{"formula": "Hg2Sn2SeTe3", "sg": "C2/m", "xc": "SCAN", "average DOS within approximately ±0.2 eV of the Fermi level [states/eV per atom]": 0.383}
{"formula": "MnFeGe", "sg": "Pmmn", "case": "+2.4% biaxial strain in the (001) plane", "xc": "r²SCAN", "average DOS within approximately ±0.2 eV of the Fermi level [states/eV per atom]": 0.540, "spin polarization near EF [%]": -36.90, "largest atomic spin magnetic moment [μ_B]": 3.555, "μ_orb of the most magnetic element [μ_B]": 0.017, "E_strained − E_unstrained [meV atom⁻¹]": 7.707, "half-trace of the in-plane stress tensor (compression negative) [GPa]": 3.366}
{"formula": "In2Te", "sg": "Cmcm, no. 63", "case": "external pressure of 2 GPa", "xc": "PBEsol", "average DOS within approximately ±0.2 eV of the Fermi level [states/eV per atom]": 0.408}
{"formula": "HfTa3C3Si", "sg": "R3m, no. 160", "xc": "r2SCAN+SOC", "average DOS within approximately ±0.2 eV of the Fermi level [states/eV per atom]": 0.461}
{"formula": "Co4ZnIn3", "sg": "P4/mmm, no. 123", "xc": "r2SCAN+rVV10", "average DOS within approximately ±0.2 eV of the Fermi level [states/eV per atom]": 0.538}
{"formula": "Co5NiCu", "sg": "I4mm, no. 107", "xc": "TM", "average DOS within approximately ±0.2 eV of the Fermi level [states/eV per atom]": 0.937, "spin polarization near EF [%]": -69.56, "largest atomic spin magnetic moment [μ_B]": 1.732}
{"formula": "Sr2Au3Ag4", "sg": "Fmmm", "case": "on the lattice of Sr2Pd3Ag4", "xc": "LDA", "average DOS within approximately ±0.2 eV of the Fermi level [states/eV per atom]": 0.309}
{"formula": "CmO2", "sg": "Fm-3m, no. 225", "case": "under biaxial strain of -1% in the (111) plane", "xc": "EV93", "remark": "doubtful", "average DOS within approximately ±0.2 eV of the Fermi level [states/eV per atom]": 0.663, "mean Fermi velocity ⟨vF⟩ [10⁵ m/s]": 1.939, "spin polarization near EF [%]": 100}